crystal & space group & system & theory & result \\
\hline
F6InNa2Tl & R3 & +3% shear, axes [0001] and [11-20] & DFT (r2SCAN) & mean nearest-neighbour (NN) spacing 2.173 angstrom; shortest In nearest-neighbour distance 2.078 angstrom; largest In–ligand distance in the first coordination shell 2.109 angstrom \\
CaIrGa3 & I4mm & on the lattice of CaIrSn3 & DFT (r2SCAN) & mean nearest-neighbour (NN) spacing 2.568 angstrom; average distance from the Ga site to its first coordination shell 2.431 angstrom \\
AuCaLaNi & Amm2 & in the CaLaIrNi lattice & DFT (r2SCAN) & mean nearest-neighbour (NN) spacing 2.750 angstrom; mean Au-site bond distance (CN = 2) 2.610 angstrom \\
AuCuGaLa & R3m & in the LaNiCuGa lattice & DFT (r2SCAN) & mean nearest-neighbour (NN) spacing 2.637 angstrom; mean Au-site bond distance (CN = 7) 2.729 angstrom \\
AgAsSc2Se2 & I-4m2 & ε = +3% along [100], all other strain components zero & DFT (r2SCAN) & mean nearest-neighbour (NN) spacing 2.623 angstrom; shortest As nearest-neighbour distance 2.657 angstrom; largest As–ligand distance in the first coordination shell 2.667 angstrom \\
LiCdPS4 & I-4 & on the lattice of LiCdPSe4 & DFT (r2SCAN) & mean nearest-neighbour (NN) spacing 2.224 angstrom; average distance from the S site to its first coordination shell 2.066 angstrom \\
ThSi2-type yttrium disilicide & - & (001) in-plane biaxial strain of +1.5%, no out-of-plane cell relaxation & DFT (r2SCAN) & mean nearest-neighbour (NN) spacing 2.609 angstrom; shortest Y nearest-neighbour distance 3.097 angstrom; largest Y–ligand distance in the first coordination shell 3.164 angstrom \\
CsInBr2 & R-3m & +2.25% biaxial strain in the (0001) plane, other dimensions held & DFT (r2SCAN) & mean nearest-neighbour (NN) spacing 3.485 angstrom; shortest In nearest-neighbour distance 3.426 angstrom; largest In–ligand distance in the first coordination shell 3.426 angstrom \\
Mg3PbSeTe3 & P3m1 & in the HgMg3SeTe3 lattice & hybrid DFT (HSE06) & mean nearest-neighbour (NN) spacing 2.695 angstrom; mean Pb-site bond distance (CN = 4) 3.076 angstrom \\
strontium disulfide & C2/c & in the SrSe2 lattice & DFT (r2SCAN) & mean nearest-neighbour (NN) spacing 2.472 angstrom; average distance from the S site to its first coordination shell 2.128 angstrom \\
Ga2O5Sr2 & C2/m & in the Sr2In2O5 lattice & DFT (r2SCAN) & mean nearest-neighbour (NN) spacing 2.078 angstrom; mean Ga-site bond distance (CN = 6) 2.230 angstrom \\
magnesium oxide & P42/mnm & ε = -1.5% along [110], all other strain components zero & DFT (r2SCAN) & mean nearest-neighbour (NN) spacing 1.939 angstrom; shortest Mg nearest-neighbour distance 1.935 angstrom; largest Mg–ligand distance in the first coordination shell 1.984 angstrom \\
Br6CaInNaSr & R3 & in the NaCaCdInBr6 lattice & DFT (r2SCAN) & mean nearest-neighbour (NN) spacing 2.890 angstrom; mean Sr-site bond distance (CN = 6) 2.994 angstrom \\
AuHf4Ir & P4/mmm & ε = +3% along [001], all other strain components zero & DFT (r2SCAN) & mean nearest-neighbour (NN) spacing 2.928 angstrom; shortest Au nearest-neighbour distance 3.001 angstrom; largest Au–ligand distance in the first coordination shell 3.243 angstrom \\
PtTe5 & P2/m & +3.38% shear, axes [010] and [100] & DFT (r2SCAN) & mean nearest-neighbour (NN) spacing 2.770 angstrom; shortest Pt nearest-neighbour distance 2.717 angstrom; largest Pt–ligand distance in the first coordination shell 2.743 angstrom \\
Cs2Li2O4Th & C2/m & in the Rb2Li2ThO4 lattice & DFT (r2SCAN) & mean nearest-neighbour (NN) spacing 2.207 angstrom; mean Cs-site bond distance (CN = 6) 2.996 angstrom \\
Al2CoCuNi & P3m1 & +3% shear, axes [0001] and [1-100] & DFT (r2SCAN) & mean nearest-neighbour (NN) spacing 2.375 angstrom; shortest Ni nearest-neighbour distance 2.316 angstrom; largest Ni–ligand distance in the first coordination shell 2.631 angstrom \\
zirconium silicate & I41/amd & (110) in-plane biaxial strain of +4.5%, no out-of-plane cell relaxation & DFT (r2SCAN) & mean nearest-neighbour (NN) spacing 1.751 angstrom; shortest O nearest-neighbour distance 1.661 angstrom; largest O–ligand distance in the first coordination shell 1.661 angstrom \\
ordered In0.25Ga0.5Al0.25P & C2/m & in the InGa2AlAs4 lattice & DFT (r2SCAN) & mean nearest-neighbour (NN) spacing 2.525 angstrom; mean P-site bond distance (CN = 6) 2.721 angstrom \\
Br2I2MnPb & C2/m & in the PbCdBr2I2 lattice & r²SCAN+D3(BJ) & mean nearest-neighbour (NN) spacing 2.843 angstrom; mean Mn-site bond distance (CN = 6) 2.868 angstrom \\
GeInTe & R-3m & in the InSnTe lattice & r²SCAN+rVV10 & mean nearest-neighbour (NN) spacing 2.726 angstrom; mean Ge-site bond distance (CN = 4) 2.660 angstrom \\
PbSnO3 & R-3 & - & DFT (r2SCAN) & mean nearest-neighbour (NN) spacing 2.107 angstrom; a-axis length 5.431 angstrom \\
Mo3N4V & P-6m2 & +3.6% shear, axes [0001] and [1-100] & DFT (r2SCAN) & mean nearest-neighbour (NN) spacing 2.087 angstrom; shortest Mo nearest-neighbour distance 2.090 angstrom; largest Mo–ligand distance in the first coordination shell 2.281 angstrom \\
CaLuS2 & P4/mmm & in the CaLaS2 lattice & DFT (r2SCAN) & mean nearest-neighbour (NN) spacing 2.902 angstrom; mean Lu-site bond distance (CN = 6) 2.904 angstrom \\
HfS4V & P-6m2 & in the WHfS4 lattice & r²SCAN+D3(BJ) & mean nearest-neighbour (NN) spacing 2.457 angstrom; mean V-site bond distance (CN = 6) 2.407 angstrom \\
ordered In0.25Al0.75As & P-43m & ε = +1.6% along [001], all other strain components zero & DFT (r2SCAN) & mean nearest-neighbour (NN) spacing 2.500 angstrom; shortest Al nearest-neighbour distance 2.482 angstrom; largest Al–ligand distance in the first coordination shell 2.483 angstrom \\
Ti2AlN & P63/mmc & +1.12% shear strain between [0001] and [11-20] & DFT (r2SCAN) & mean nearest-neighbour (NN) spacing 2.255 angstrom; shortest N nearest-neighbour distance 2.071 angstrom; largest N–ligand distance in the first coordination shell 2.082 angstrom \\
CaP2 & P21/m & in the CaAs2 lattice & DFT (PBEsol) & mean nearest-neighbour (NN) spacing 2.523 angstrom; mean P-site bond distance (CN = 2) 2.309 angstrom \\
Ba2O6PbPt2Sr & Cm & (010) in-plane biaxial strain of +1.6%, no out-of-plane cell relaxation & hybrid DFT (HSE06) & mean nearest-neighbour (NN) spacing 2.210 angstrom; shortest O nearest-neighbour distance 2.019 angstrom; largest O–ligand distance in the first coordination shell 2.075 angstrom \\
Ta2WTi & Fm-3m & on the lattice of Ta2WRu & DFT (r2SCAN) & mean nearest-neighbour (NN) spacing 2.762 angstrom; mean Ti-site bond distance (CN = 8) 2.762 angstrom \\
NaInSnF6 & P312 & +1% biaxial strain in the (0001) plane, other dimensions held & hybrid DFT (HSE06) & mean nearest-neighbour (NN) spacing 2.117 angstrom; shortest Na nearest-neighbour distance 2.356 angstrom; largest Na–ligand distance in the first coordination shell 2.356 angstrom \\
Au4Al3 & I4/mmm & +1.8% shear strain between [110] and [001] & DFT (r2SCAN) & mean nearest-neighbour (NN) spacing 2.617 angstrom; shortest Al nearest-neighbour distance 2.588 angstrom; largest Al–ligand distance in the first coordination shell 2.997 angstrom \\